Calculated properties

| formula | symmetry | case | theory | remark | result |
|---|---|---|---|---|---|
| triclinic MnCr2Se4 | P-1, #2 | - | HISS | doubtful | volume 21 Å3/atom |
| monoclinic InAl3Ga3P4Sb3 | Cm, #8 | - | r2SCAN | - | lowest optical phonon frequency at Γ (imaginary shown as negative) 39.90 cm^-1 |
| Heusler ScCu2In | - | - | AM05 | - | N(E) within ~0.2 eV of E_F 0.368 states/eV per atom; mean Fermi velocity ⟨v_F⟩ 5.926 10⁵ m/s |
| ilmenite-type CdSnO3 | - | +2.4% biaxial strain in the (10-10) plane | r2SCAN | - | strain-induced change in total energy 9.677 meV/atom; avg. in-plane stress (+ = tension) 4.844 GPa |